Computed values

When orthorhombic SiPN$_{3}$ (Pmn2$_{1}$) (element: P) is calculated with GIPAW in r2SCAN-L, on the structure from r2SCAN, the shift of ³¹P is -22 ppm and the largest span of ³¹P's shielding is 110 ppm.